NbI5(a) + Si(a) → NbI4(a) + SiI(a) on NbSi2(10-12) (Si-terminated); harmonic transition-state theory on r²SCAN+rVV10//rev-vdW-DF2 (remark: the same calculation in rev-vdW-DF2 missed its lab check on barriers; only an estimate, as no saddle converged); log10 of the forward rate constant in s⁻¹ (200 °C, per site at unit coverages) 5.7; log10 of the forward rate constant in s⁻¹ (300 °C, per site at unit coverages) 7.0; log10 of the forward rate constant in s⁻¹ (400 °C, per site at unit coverages) 7.8
conversion of adsorbed CH3CH(CH)NC(CH3)NCH(CH2)CH3 and adsorbed oxygen into adsorbed CH3CH(CH)NC(CH3)NCH(CH)CH3 and adsorbed OH on Co(0001); harmonic transition-state theory on rev-vdW-DF2 (remark: this method missed its lab check on barriers; the barrier may be far too high, as the path may not begin at the reactant's lowest pose); log10 of the forward rate constant in s⁻¹ (200 °C, per site at unit coverages) 0.8; log10 of the forward rate constant in s⁻¹ (300 °C, per site at unit coverages) 3.0; log10 of the forward rate constant in s⁻¹ (400 °C, per site at unit coverages) 4.6; log10 of the backward rate constant in s⁻¹ (300 °C, per site at unit coverages) 3.1
cyclo[C(CH2CH3)CHCH(O)CHCH]* → cyclo[C(CHCH3)CHCH(O)CHCH]* + H* on Ru(10-11); harmonic transition-state theory on RPBE//rev-vdW-DF2; log10 of the forward rate constant in s⁻¹ (200 °C) 11.1; log10 of the forward rate constant in s⁻¹ (300 °C) 11.3; log10 of the forward rate constant in s⁻¹ (400 °C) 11.5; log10 of the backward rate constant in s⁻¹ (300 °C, per site at unit coverages) 7.4
cyclo[C(C)CHCHCHCH](ads) + O(ads) → cyclo[C(C)CCHCHCH](ads) + OH(ads) on Ir(211); harmonic transition-state theory on optB88-vdW//rev-vdW-DF2 (remark: the same calculation in rev-vdW-DF2 missed its lab check on barriers; the barrier may be too low, as DFT didn't follow the whole path); log10 of the forward rate constant in s⁻¹ (200 °C, per site at unit coverages) -3.3; log10 of the forward rate constant in s⁻¹ (300 °C, per site at unit coverages) -0.4; log10 of the forward rate constant in s⁻¹ (400 °C, per site at unit coverages) 1.6; log10 of the backward rate constant in s⁻¹ (300 °C, per site at unit coverages) 1.9
decomposition of adsorbed SiCl2N(CH3)2 to adsorbed SiClN(CH3)2 and adsorbed Cl on the silicon-terminated (10-11) face of hexagonal MoSi2; harmonic transition-state theory on optB88-vdW//rev-vdW-DF2 (remark: the same calculation in rev-vdW-DF2 missed its lab check on barriers); log10 of the forward rate constant in s⁻¹ (200 °C) 9.3; log10 of the forward rate constant in s⁻¹ (300 °C) 10.0; log10 of the forward rate constant in s⁻¹ (400 °C) 10.4; log10 of the backward rate constant in s⁻¹ (300 °C, per site at unit coverages) 5.3
dissociation of adsorbed (CH3)3CN to adsorbed CH3C(CH3)N and CH3 on N-terminated ε-TaN(10-11); harmonic transition-state theory on RPBE//rev-vdW-DF2; log10 of the forward rate constant in s⁻¹ (200 °C) 1.0; log10 of the forward rate constant in s⁻¹ (300 °C) 3.1; log10 of the forward rate constant in s⁻¹ (400 °C) 4.6; log10 of the backward rate constant in s⁻¹ (300 °C, per site at unit coverages) -1.4
the reaction Al(N(CH3)2)(CH3)* → Al(CH3)* + N(CH3)2* on Al-terminated γ-TiAl(110); harmonic transition-state theory on rev-vdW-DF2 (remark: this method missed its lab check on barriers); log10 of the forward rate constant in s⁻¹ (200 °C) 5.8; log10 of the forward rate constant in s⁻¹ (300 °C) 7.1; log10 of the forward rate constant in s⁻¹ (400 °C) 8.0; log10 of the backward rate constant in s⁻¹ (300 °C, per site at unit coverages) 8.3
dissociation of adsorbed CNH into adsorbed CN and H on the Ni/Si-terminated NiSi(111) surface; harmonic transition-state theory on RPBE//rev-vdW-DF2; log10 of the forward rate constant in s⁻¹ (200 °C) 1.9; log10 of the forward rate constant in s⁻¹ (300 °C) 3.8; log10 of the forward rate constant in s⁻¹ (400 °C) 5.2; log10 of the backward rate constant in s⁻¹ (300 °C, per site at unit coverages) -2.5
the reaction SiCl2F2* → SiCl2F* + F* on Si-terminated Mo3Si(110); harmonic transition-state theory on RPBE//rev-vdW-DF2 (remark: DFT didn't follow the whole path; the reactant is unbound in this method, so this means little); log10 of the forward rate constant in s⁻¹ (200 °C) 5.2; log10 of the forward rate constant in s⁻¹ (300 °C) 6.3; log10 of the forward rate constant in s⁻¹ (400 °C) 7.2
the reaction CHCC* → CH* + C2* on Cu(111); harmonic transition-state theory on optB88-vdW//rev-vdW-DF2 (remark: the same calculation in rev-vdW-DF2 missed its lab check on barriers); log10 of the forward rate constant in s⁻¹ (200 °C) -5.9; log10 of the forward rate constant in s⁻¹ (300 °C) -2.6; log10 of the forward rate constant in s⁻¹ (400 °C) -0.3; log10 of the backward rate constant in s⁻¹ (300 °C, per site at unit coverages) 6.7
the reaction Ru(Me-amd)(CO)* → Ru(CO)* + Me-amd* on Ru/Si-terminated CsCl-type RuSi(110), Me-amd: N,N'-dimethylacetamidinate; harmonic transition-state theory on r²SCAN+rVV10//rev-vdW-DF2 (remark: the same calculation in rev-vdW-DF2 missed its lab check on barriers); log10 of the forward rate constant in s⁻¹ (200 °C) 2.8; log10 of the forward rate constant in s⁻¹ (300 °C) 4.5; log10 of the forward rate constant in s⁻¹ (400 °C) 5.7; log10 of the backward rate constant in s⁻¹ (300 °C, per site at unit coverages) 10.3
the reaction cyclo[CH(O)CH2CHCHCHCH]* → cyclo[CCH2CH(O)CHCHCH]* + H* on Mo(110); harmonic transition-state theory on optB88-vdW//rev-vdW-DF2 (remark: the same calculation in rev-vdW-DF2 missed its lab check on barriers); log10 of the forward rate constant in s⁻¹ (200 °C) 7.5; log10 of the forward rate constant in s⁻¹ (300 °C) 8.5; log10 of the forward rate constant in s⁻¹ (400 °C) 9.2; log10 of the backward rate constant in s⁻¹ (300 °C, per site at unit coverages) 4.6
reaction TaCp(CO)4* → Ta(CO)4* + (Cp)* on Si-terminated TaSi2(10-12); harmonic transition-state theory on r²SCAN+rVV10//rev-vdW-DF2 (remark: the same calculation in rev-vdW-DF2 missed its lab check on barriers; the surface itself rearranges; DFT didn't follow the whole path); log10 of the forward rate constant in s⁻¹ (200 °C) 0.8; log10 of the forward rate constant in s⁻¹ (300 °C) 3.0; log10 of the forward rate constant in s⁻¹ (400 °C) 4.6; log10 of the backward rate constant in s⁻¹ (300 °C, per site at unit coverages) -3.8; log10 of the reaction probability per collision from the gas (300 °C) -4.8
reaction cyclo[CH2CH2CH2CHCHCH]* → chd* + H* on Si-terminated C49-TiSi2(021) (axes a < c < b), chd: 1,3-cyclohexadiene; harmonic transition-state theory on rev-vdW-DF2 (remark: this method missed its lab check on barriers; the surface itself rearranges); log10 of the forward rate constant in s⁻¹ (200 °C) 3.2; log10 of the forward rate constant in s⁻¹ (300 °C) 5.1; log10 of the forward rate constant in s⁻¹ (400 °C) 6.5
formation of Rh(PF3)2* and SiCl4* from RhCl(PF3)2* and SiCl3* on the Si-terminated (011) facet of MnP-type RhSi (b < a < c setting); harmonic transition-state theory on optB88-vdW//rev-vdW-DF2 (remark: the same calculation in rev-vdW-DF2 missed its lab check on barriers; further bonds break past the saddle); log10 of the forward rate constant in s⁻¹ (200 °C, per site at unit coverages) 1.1; log10 of the forward rate constant in s⁻¹ (300 °C, per site at unit coverages) 3.1; log10 of the forward rate constant in s⁻¹ (400 °C, per site at unit coverages) 4.6; log10 of the backward rate constant in s⁻¹ (300 °C, per site at unit coverages) 9.9
cyclo[C(CH)CHCHCHCH](ads) + O(ads) → cyclo[C(C)CHCHCHCH](ads) + OH(ads) on Rh(111); harmonic transition-state theory on RPBE//rev-vdW-DF2; log10 of the forward rate constant in s⁻¹ (200 °C, per site at unit coverages) -0.6; log10 of the forward rate constant in s⁻¹ (300 °C, per site at unit coverages) 1.8; log10 of the forward rate constant in s⁻¹ (400 °C, per site at unit coverages) 3.5; log10 of the backward rate constant in s⁻¹ (300 °C, per site at unit coverages) 4.5
NH3* + F* → NH2* + HF* on Al-terminated Al3Ta(110); harmonic transition-state theory on rev-vdW-DF2 (remark: this method missed its lab check on barriers; a lower minimum lies just before the saddle); log10 of the forward rate constant in s⁻¹ (200 °C, per site at unit coverages) -1.9; log10 of the forward rate constant in s⁻¹ (300 °C, per site at unit coverages) 0.6; log10 of the forward rate constant in s⁻¹ (400 °C, per site at unit coverages) 2.4
reaction ScBr3* + AlI2* → AlBrI2* + ScBr2* on the Al/Sc-terminated Al3Sc(111) surface; harmonic transition-state theory on rev-vdW-DF2 (remark: this method missed its lab check on barriers; the barrier may be too low, as DFT didn't follow the whole path); log10 of the forward rate constant in s⁻¹ (200 °C, per site at unit coverages) 5.6; log10 of the forward rate constant in s⁻¹ (300 °C, per site at unit coverages) 7.0; log10 of the forward rate constant in s⁻¹ (400 °C, per site at unit coverages) 8.0; log10 of the backward rate constant in s⁻¹ (300 °C, per site at unit coverages) 13.1
WCl6* + H* → WCl5* + HCl* on Si-terminated tetragonal WSi2(112); harmonic transition-state theory on optB88-vdW//rev-vdW-DF2 (remark: the same calculation in rev-vdW-DF2 missed its lab check on barriers; only an estimate, as no saddle converged); log10 of the forward rate constant in s⁻¹ (200 °C, per site at unit coverages) -0.8; log10 of the forward rate constant in s⁻¹ (300 °C, per site at unit coverages) 1.5; log10 of the forward rate constant in s⁻¹ (400 °C, per site at unit coverages) 3.2; log10 of the backward rate constant in s⁻¹ (300 °C, per site at unit coverages) 4.4
the reaction SiH2N(C(CH3)(NCH(CH3)2))(CH(CH3)2)* → iPr-amd* + SiH2* on Co/Si-terminated CoSi(100), iPr-amd: N,N'-diisopropylacetamidinate; harmonic transition-state theory on r²SCAN+rVV10//rev-vdW-DF2 (remark: the same calculation in rev-vdW-DF2 missed its lab check on barriers; the slab's lower magnetic state isn't used); log10 of the forward rate constant in s⁻¹ (200 °C) 11.8; log10 of the forward rate constant in s⁻¹ (300 °C) 11.8; log10 of the forward rate constant in s⁻¹ (400 °C) 11.9; log10 of the backward rate constant in s⁻¹ (300 °C, per site at unit coverages) 7.0
reaction CHNH2* → CNH2* + H* on Si-terminated ZrSi2(021) (axes c < a < b); harmonic transition-state theory on RPBE//rev-vdW-DF2; log10 of the forward rate constant in s⁻¹ (200 °C) 3.0; log10 of the forward rate constant in s⁻¹ (300 °C) 4.8; log10 of the forward rate constant in s⁻¹ (400 °C) 6.0; log10 of the backward rate constant in s⁻¹ (300 °C, per site at unit coverages) 7.2
the reaction Hf(N(CH3)2)2(NH2)* → Hf(HN(CH3)2)(N(CH3)2)(NH)* on Hf/N-terminated HfN(100); harmonic transition-state theory on optB88-vdW//rev-vdW-DF2 (remark: the same calculation in rev-vdW-DF2 missed its lab check on barriers; the program warned about an electronic state); log10 of the forward rate constant in s⁻¹ (200 °C) 3.3; log10 of the forward rate constant in s⁻¹ (300 °C) 5.3; log10 of the forward rate constant in s⁻¹ (400 °C) 6.7; log10 of the backward rate constant in s⁻¹ (300 °C) 8.0
HCl* dissociation to Cl* and H* on the Al/Ni-terminated NiAl(110) surface; harmonic transition-state theory on rev-vdW-DF2 (remark: this method missed its lab check on barriers); log10 of the forward rate constant in s⁻¹ (200 °C) 11.6; log10 of the forward rate constant in s⁻¹ (300 °C) 11.8; log10 of the forward rate constant in s⁻¹ (400 °C) 11.9; log10 of the backward rate constant in s⁻¹ (300 °C, per site at unit coverages) 3.3; log10 of the reaction probability per collision from the gas (300 °C) -0.4